{"compound": "Si(100)-(2×1) surface with every surface dimer terminated by one Cl per atom", "system": "etch step (*Si)2(*SiCl)GeCl + HCl(g) → (*Si)2GeCl2 + *SiHCl (HCl breaking the Ge-Si dimer bond; Ge in place of the reacting Si atom), simulation cell with a 1.18 nm² cross-section parallel to the surface", "method": "transition-state theory on rev-vdW-DF2//r2SCAN+rVV10", "remark": "r2SCAN+rVV10 missed its lab check on barriers; a lower path may exist", "common logarithm of the reaction frequency per free site in s⁻¹ at 25 °C, gas supplied at 1 Torr": -24.1, "common logarithm of the reaction frequency per free site in s⁻¹ at 250 °C, gas supplied at 1 Torr": -12.5, "common logarithm of the reaction frequency per free site in s⁻¹ at 600 °C, gas supplied at 1 Torr": -6.1, "log10(k/s⁻¹) from the adsorbed state at 25 °C": -17.5, "log10(k/s⁻¹) from the adsorbed state at 250 °C": -4.9}
{"compound": "α-quartz SiO2(0001) with a silanol number of 9.7 OH/nm² (all geminal)", "system": "etch step (*O)2SiF2 + Cl2(g) → (*O)SiClF2 + *OCl (Cl2 breaking the Si-O back bond), computational cell spanning 1.44 nm² in the surface plane", "method": "transition-state theory on HSE06-D3(BJ)//r2SCAN+rVV10 with a ωB97M-V cluster correction", "remark": "r2SCAN+rVV10 missed its lab check on barriers; a lower path may exist", "decadic logarithm of the barrier-crossing frequency per vacant site in s⁻¹ from the gas at 1 Torr and 25 °C": -50.3, "decadic logarithm of the barrier-crossing frequency per vacant site in s⁻¹ from the gas at 1 Torr and 250 °C": -28.0, "decadic logarithm of the barrier-crossing frequency per vacant site in s⁻¹ from the gas at 1 Torr and 600 °C": -15.9, "log10(k/s⁻¹) for barrier crossing from the adsorbed state at 25 °C": -45.5, "log10(k/s⁻¹) for barrier crossing from the adsorbed state at 250 °C": -21.1, "log10(k/s⁻¹) for barrier crossing from the adsorbed state at 600 °C": -8.2}